{"compound": "bare Pt(111)", "system": "surface Pt atom (bonded to 9 Pt, and to Si of the adsorbate; 0.2 Å above the adsorbate-free surface's top heavy atom) beside reacted SiMe3(NHSiMe3) (split into C5H16NSi2 (on Pt) and CH3 (on Pt)), coverage 0.94 per nm²", "method": "RPBE ΔSCF on r2SCAN+rVV10 geometries", "remark": "its lab check passed, but had no case like this; other products may be lower", "Pt 4f7/2 core-level binding energy (CLBE, Fermi-level reference, aligned to one measured peak) [eV]": 71.41, "Pt 4f7/2 relative binding energy (substrate line set to zero) [eV]": 0.35}
{"compound": "WC", "space_group": "#187", "system": "WC-type, (10-10)[0001] shear, other stress components relaxed", "method": "RPBE", "remark": "the same calculation in r2SCAN missed its lab check", "theoretical strength in shear τ_th (first local maximum of the Cauchy stress) [GPa]": 31.1}
{"compound": "4H-SiC", "system": "Ba_C center, 4H phase, h site of the C sublattice, +2 charge state, spin moment 2 μ_B, excluding scattering by free carriers, isotropic average", "method": "r2SCAN + T-matrix and Boltzmann transport", "remark": "this method missed its lab check on dopants that give free carriers; the defect's scattering is probably a little low; leaves out scattering by the defect's spin or reorientation; rough, as it's largely extrapolated to long waves", "phonon heat conductivity for 1 × 10²¹ defects per cubic centimeter at 300 K [W m⁻¹ K⁻¹]": 36.4}
{"compound": "TaN", "space_group": "#189", "system": "Fe impurity, rich limits from the elemental reference phases or the onset of spontaneous vacancy formation, neglecting secondary compound phases", "method": "PBEsol on r2SCAN geometries", "remark": "the same calculation in r2SCAN missed its lab check; may not be converged with the cell's size; this route is in doubt", "equilibrium activation energy Q for diffusion via Ta vacancies in the Ta-rich limit, measured from its lowest-energy site [eV]": 6.81, "equilibrium activation energy for diffusion by the Ta vacancy mechanism, relative to its most stable site (N-rich limit) [eV]": 4.12}
{"compound": "0.25 ML O(hcp)/Ru(0001)-(2×2)", "system": "surface O atom (bonded to 3 Ru, and to Ti of the adsorbate; 0.4 Å above the adsorbate-free surface's top heavy atom) beside intact adsorbed TiBr4, surface coverage 0.99 nm⁻²", "method": "r2SCAN on r2SCAN+rVV10 geometries", "remark": "partly dissociated, with a bond stretched by over 18%; at best metastable, as a reacted form is lower; a bond of the surface opens", "Bader atomic charge q(O) in the electronic ground state [e]": -1.02, "Bader charge of O with the core hole (hole charge included) [e]": -0.72}
{"compound": "zinc-blende GaP", "space_group": "#216", "system": "Ga_P center, charge 0, spin 1, about C3v symmetry, nucleus: P with 4 Ga at 2.36 to 2.37 Å, 3.86 Å from the atom with the most spin, mean of 6 alike", "method": "PBEsol on HSE06 geometries", "remark": "the ground state is unsure", "Voronoi atomic spin population ρ [electrons]": 0.066}
{"compound": "surface reaction N2H4* → NH2NH* + H* over Rh(111) at a Me-amd coverage of 2.5 per nm²", "system": "1.57 nm² cell, Me-amd: N,N'-dimethylacetamidinate", "method": "harmonic transition-state theory on RPBE//rev-vdW-DF2", "remark": "any barrier to entering the layer is left out", "decadic logarithm of the reactive sticking coefficient at 300 °C in the absence of blocking by the layer": -10.3}
{"compound": "ZnGaInO4", "space_group": "#10", "system": "Zn_Ga–V_Ga center, ordered-cation model, N↑ − N↓ equivalent to 0 μB at q = -2 and 1 μB at q = -3, q = -2 not in its lowest-energy configuration but a metastable one", "method": "DFT (r2SCAN)", "remark": "one charge is never the lowest (negative U); may be a broken-symmetry spin state; the pair isn't bound at some charges; this method missed its lab check", "charge-state transition level (2-/3-) referenced to the VBM [eV]": 0.90, "charge-state transition level (2-/3-) under the CBM [eV]": 0.89}
{"compound": "zinc-blende BAs", "system": "As_B–As_B center, global-minimum configuration found for each charge state", "method": "DD-r2SCAN", "remark": "not checked against measurements", "lowest eigenvalue of the elastic dipole tensor in charge state 0 (positive for lattice expansion) [eV]": 21.3, "P_2 (q = 0), elastic dipole tensor eigenvalue with P_1 ≤ P_2 ≤ P_3 (positive for expansion) [eV]": 31.5, "elastic dipole tensor, max. principal value (q = 0, > 0 for expansion) [eV]": 38.8}
{"compound": "a shorted capacitor of wurtzite AlN (0001) between Ti-ended TiN(111) electrodes", "system": "8 cation planes thick, rock-salt TiN strained to fit the film, abrupt single-domain model, with 1 N added for each outermost cation at its top interface, polarized away from the top interface", "method": "r2SCAN+rVV10", "remark": "not checked against measurements; an electrode reconstructed; includes any change in the interface's reconstruction", "ΔE vs. the stoichiometric interface (ref. N2, 0 K, uncorrected) [eV per N added]": -0.88}
{"compound": "Co in the Σ17 (410)[001] symmetrical tilt grain boundary of fcc Cu", "system": "taking the place of copper atoms, 3.79 solute atoms per square nanometre", "method": "LDA + Landauer transport", "remark": "the same calculation in r2SCAN missed its lab check on pure metals' clean boundaries; the functionals differ widely on the added resistance; what a magnetic solute adds depends strongly on the functional; may not be converged", "spin-resolved specific resistance (spin up) [fΩ m²]": 0.316, "spin-down resistance-area product [fΩ m²]": 1.46}
{"compound": "reactant complex of the gas-phase ligand exchange Ni(Me-amd)2 + BH3 → NiH(Me-amd) + BH2N(C(CH3)(NCH3))(CH3)", "system": "singlet; Me-amd: N,N'-dimethylacetamidinate", "method": "ωB97X-D3(BJ)", "remark": "spin-contaminated", "boron–nitrogen distance for the bond that the reaction forms [Å]": 1.63, "Mayer bond order of the new B–N bond made by the reaction": 0.68}